intermetallic MnTa<sub>2</sub>W<sub>2</sub>Cr [C2/m]; r2SCAN meta-GGA; magnetic moment per atom 0.50 μB/atom
Co3Au3Sn2 [P-6m2], +3% biaxial strain in the (0001) plane, other dimensions held; DFT (PBEsol); magnetic moment per atom 0.46 μB/atom
lanthanum bismuth iron oxide (LaBiFe<sub>2</sub>O<sub>6</sub>) [R32], -1.6% biaxial strain parallel to (0001); DFT (PBEsol); magnetic moment per atom 0.58 μB/atom
intermetallic Fe<sub>3</sub>Co<sub>2</sub>Pd<sub>5</sub> [C2/m], +0.8% biaxial strain parallel to (100); DFT-LDA; magnetic moment per atom 1.44 μB/atom
lutetium manganese aluminum oxide (Lu<sub>2</sub>MnAlO<sub>6</sub>) [P4/mmm], in the La<sub>2</sub>MnAlO<sub>6</sub> lattice; DFT-LDA (remark: doubtful); magnetic moment per atom 0.26 μB/atom
Ni, P = 6 GPa; r2SCAN meta-GGA; magnetic moment per atom 0.71 μB/atom [observed: Ni (fcc, Fm-3m) at ambient pressure: saturation moment per atom = 0.6 μB]
VSn2Se6 [P-3m1], +3.38% shear strain between [11-20] and [0001]; DFT-LDA; magnetic moment per atom 0.13 μB/atom
iron cobalt cadmium silicide (Fe<sub>2</sub>Co<sub>4</sub>CdSi) [R-3m], in the Fe<sub>2</sub>Co<sub>4</sub>ZnSi lattice; DFT (PBEsol); magnetic moment per atom 1.24 μB/atom
intermetallic RuIrCo [P3m1], -2.25% biaxial strain in (0001), no Poisson relaxation; DFT (PBEsol); magnetic moment per atom 0.00 μB/atom
CoPd [P4/mmm]; DFT (PBE); magnetic moment per atom 1.13 μB/atom [observed: CoPd (Fm-3m): saturation moment per atom = 1.16 μB (extrapolated to 0 K and infinite field, magnetic induction)]
Cu2PbSiO6 [R3], on the lattice of Cu2SnSiO6; DFT (PBEsol); magnetic moment per atom 0.20 μB/atom
magnesium cadmium nickel oxide (MgCdNiO<sub>3</sub>) [Cmc2<sub>1</sub>], in the MgCdZnO<sub>3</sub> lattice; DFT (PBEsol); magnetic moment per atom 0.34 μB/atom
strontium iron niobium oxide (SrFe<sub>2</sub>Nb<sub>2</sub>O<sub>9</sub>) [Aea2]; PBE+U; magnetic moment per atom 0.00 μB/atom
AgCrSeTe [R3m], P = 4 GPa; DFT (PBEsol); magnetic moment per atom 0.75 μB/atom
As<sub>2</sub>CrNiSe<sub>6</sub> [C2], P = 2 GPa; DFT (PBE); magnetic moment per atom 0.20 μB/atom
chromium titanium zirconium nitride (CrTi<sub>5</sub>ZrN<sub>7</sub>) [I4mm], shear strain of +2.4% between the [001] and [100] directions; DFT (PBEsol); magnetic moment per atom 0.15 μB/atom
indium titanium arsenide (InTiAs<sub>2</sub>) [P3m1]; MS2; magnetic moment per atom 0.25 μB/atom
TaTi2VO8 [Cm]; r2SCAN meta-GGA; magnetic moment per atom 0.17 μB/atom
chromium nickel oxide (Cr<sub>2</sub>NiO<sub>3</sub>) [P-3m1]; DFT (PBE); magnetic moment per atom 0.00 μB/atom
Cr<sub>2</sub>SbTe [P-6m2], +2.4% biaxial strain in (0001), no Poisson relaxation; DFT-LDA; magnetic moment per atom 1.69 μB/atom
Pd4VSi [Pmmn]; WC (remark: not the ground state); magnetic moment per atom 0.29 μB/atom
intermetallic TiCo<sub>2</sub> [P6<sub>3</sub>/mmc]; r2SCAN meta-GGA (remark: doubtful); magnetic moment per atom 0.53 μB/atom
molybdenum vanadium sulfide (MoVS<sub>4</sub>) [P-6m2], in the MoVSe<sub>4</sub> lattice; DFT (PBE); magnetic moment per atom 0.15 μB/atom
Cr<sub>2</sub>MoO<sub>12</sub>Pb<sub>4</sub>W [I4/mmm]; DFT-LDA (remark: not the ground state); magnetic moment per atom 0.22 μB/atom